Computed values

Compound	Space group	System	Theory	Remark	Isotropic ¹⁰³Rh hyperfine coupling a [MHz]	Axial ¹⁰³Rh hyperfine coupling b (A∥ = a + 2b) [MHz]
3C-silicon carbide	F-43m	rhodium-on-silicon substitution, 3C polytype, charge -1, spin 1, about Cs symmetry, nucleus: Rh with 4 C at 2.02 Å, part of the defect and with the most spin	PBEsol on HSE06 geometries	transition-metal guests' couplings missed their lab check; the ground state is unsure; the orbital term is left out, and may be large	2.84	2.00